Calculated properties

## Cd2Hg5S4Se3 [R3m]
Stillinger-Weber (force field) results
VRH shear modulus G: 25.47 GPa
modulus of elasticity (Hill average): 66.98 GPa
second-order elastic constant C11: 97.38 GPa
second-order elastic constant C12: 43.13 GPa
second-order elastic constant C13: 40.30 GPa
second-order elastic constant C33: 100.9 GPa

## CaRhPtSi2 [I-4m2]
SevenNet-l3i5 (machine-learned potential) results
VRH shear modulus G: 38.41 GPa
modulus of elasticity (Hill average): 104.2 GPa
second-order elastic constant C11: 172.8 GPa
second-order elastic constant C12: 88.32 GPa
second-order elastic constant C13: 97.68 GPa
second-order elastic constant C33: 172.7 GPa

## TaCo2B4 [Immm]
SevenNet-0 (machine-learned potential) results
VRH shear modulus G: 73.50 GPa
modulus of elasticity (Hill average): 202.2 GPa
VRH Poisson's ratio: 0.376
aggregate compressional wave velocity V_P: 6.267 km/s
polycrystalline shear wave velocity: 2.796 km/s
Debye temperature Θ_D from the average sound velocity: 457.9 K

## CaCrRh2 [P4/mmm]
PET-OMat-S (machine-learned potential) results
VRH shear modulus G: 43.72 GPa
modulus of elasticity (Hill average): 116.3 GPa
second-order elastic constant C11: 166.3 GPa
second-order elastic constant C12: 90.35 GPa
second-order elastic constant C13: 88.61 GPa
second-order elastic constant C33: 163.1 GPa

## Zn6Te5Se [C2/m]
SevenNet-0 (machine-learned potential) results
VRH shear modulus G: 17.72 GPa
modulus of elasticity (Hill average): 47.92 GPa
VRH Poisson's ratio: 0.352
aggregate compressional wave velocity V_P: 3.431 km/s
polycrystalline shear wave velocity: 1.638 km/s
Debye temperature Θ_D from the average sound velocity: 192.2 K

## Cu4ZrSnO6 [Cm]
MACE-MPA-0 (machine-learned potential) results
VRH shear modulus G: 21.32 GPa
modulus of elasticity (Hill average): 59.12 GPa
VRH Poisson's ratio: 0.387
aggregate compressional wave velocity V_P: 4.409 km/s
polycrystalline shear wave velocity: 1.897 km/s
Debye temperature Θ_D from the average sound velocity: 270.8 K

## Zn4Hg2S5Se [P3m1]
Stillinger-Weber (force field) results
VRH shear modulus G: 25.28 GPa
modulus of elasticity (Hill average): 68.70 GPa
second-order elastic constant C11: 118.7 GPa
second-order elastic constant C12: 63.06 GPa
second-order elastic constant C13: 61.59 GPa
second-order elastic constant C33: 121.7 GPa

## TiNbMo3Al3 [Pmm2]
PET-OMat-S (machine-learned potential) results
VRH shear modulus G: 64.34 GPa
modulus of elasticity (Hill average): 170.3 GPa
VRH Poisson's ratio: 0.324
aggregate compressional wave velocity V_P: 6.096 km/s
polycrystalline shear wave velocity: 3.114 km/s
Debye temperature Θ_D from the average sound velocity: 412.7 K

## TiMnPd6 [P4/mmm]
PBEsol results
VRH shear modulus G: 80.23 GPa
modulus of elasticity (Hill average): 211.4 GPa
second-order elastic constant C11: 255.1 GPa
second-order elastic constant C12: 160.4 GPa
second-order elastic constant C13: 162.1 GPa
second-order elastic constant C33: 255.2 GPa

## Fe2Pd8Pt [C2/m]
EAM (force field) results
VRH shear modulus G: 57.79 GPa
modulus of elasticity (Hill average): 157.7 GPa
VRH Poisson's ratio: 0.364
aggregate compressional wave velocity V_P: 4.682 km/s
polycrystalline shear wave velocity: 2.164 km/s
Debye temperature Θ_D from the average sound velocity: 299.9 K

## CdHg2Zn2Te5 [R3m]
PBEsol results
VRH shear modulus G: 16.54 GPa
modulus of elasticity (Hill average): 44.09 GPa
second-order elastic constant C11: 65.59 GPa
second-order elastic constant C12: 33.88 GPa
second-order elastic constant C13: 29.04 GPa
second-order elastic constant C33: 81.59 GPa

## YAgCuSn [F-43m]
MACE-MPA-0 (machine-learned potential) results
VRH shear modulus G: 14.23 GPa
modulus of elasticity (Hill average): 40.27 GPa
second-order elastic constant C11: 91.53 GPa
second-order elastic constant C12: 72.64 GPa
second-order elastic constant C44: 18.73 GPa
VRH Poisson's ratio: 0.415

## TiNi6As [P4/mmm]
MACE-MPA-0 (machine-learned potential) results
VRH shear modulus G: 78.67 GPa
modulus of elasticity (Hill average): 206.6 GPa
second-order elastic constant C11: 262.7 GPa
second-order elastic constant C12: 143.4 GPa
second-order elastic constant C13: 140.0 GPa
second-order elastic constant C33: 287.9 GPa

## LuCrRh6 [P4/mmm]
MACE-MPA-0 (machine-learned potential) results
VRH shear modulus G: 92.40 GPa
modulus of elasticity (Hill average): 240.6 GPa
second-order elastic constant C11: 298.3 GPa
second-order elastic constant C12: 159.3 GPa
second-order elastic constant C13: 151.3 GPa
second-order elastic constant C33: 300.9 GPa

## Sc2SiO5 [Pnma]
rigid-ion Morse (force field) results
VRH shear modulus G: 65.95 GPa
modulus of elasticity (Hill average): 172.8 GPa
VRH Poisson's ratio: 0.310
aggregate compressional wave velocity V_P: 8.612 km/s
polycrystalline shear wave velocity: 4.520 km/s
Debye temperature Θ_D from the average sound velocity: 644.5 K

## CsKMgPb [Ama2]
PET-OMAD-S (machine-learned potential) results
VRH shear modulus G: 5.94 GPa
modulus of elasticity (Hill average): 15.00 GPa
ΔE (vs. P21/m phase): 3.71 meV atom⁻¹
VRH Poisson's ratio: 0.264
aggregate compressional wave velocity V_P: 2.183 km/s
polycrystalline shear wave velocity: 1.236 km/s